First-principles data

Compound  Space group  Case  Functional  Remark  Enthalpy of formation [eV/atom]
SnSiO4  P21  -  GGA-PBEsol  -  -2.08
Ru3RhAl4 intermetallic  Im-3m, no. 229  -  PET-MAD-S 1.6 (machine-learned potential)  -  -0.86
calcium palladium germanide (CaPd2Ge2)  I4/mmm, no. 139  -  r²SCAN  doubtful: it includes the strain energy of another functional's geometry  -0.73
B2CTe  R3m, no. 160  isolated sheet, number of layers: 1  r2SCAN+rVV10+SOC  doubtful: it includes the strain energy of another functional's geometry  0.82
PtSn3S3Se3Te2  Pm, no. 6  -  GGA-PBE  doubtful: it includes the strain energy of another functional's geometry  -0.25
zirconium platinum silicide (ZrPtSi2)  Pmn21, no. 31  -  BLYP  doubtful: it includes the strain energy of another functional's geometry  -0.44
Cu3Cd3P4  P-43m  -  LDA  doubtful: it includes the strain energy of another functional's geometry  0.20
Ta8Co3Ni intermetallic  P422, no. 89  -  GGA-PBEsol  doubtful: it includes the strain energy of another functional's geometry  -0.27
NiAs-type CrTe  -  -  SevenNet-0 (machine-learned potential)  -  -0.13
Pb8Se3STe4  R-3m, no. 166  -  GGA-PBEsol  -  -0.45
hafnium zirconium tin oxide (Hf2ZrSnO8)  Pmmm, no. 47  -  LDA  doubtful: it includes the strain energy of another functional's geometry  -3.36
platinum lithium silver hydride (PtLiAgH2)  C2/c, no. 15  -  GGA-PBEsol  -  -0.21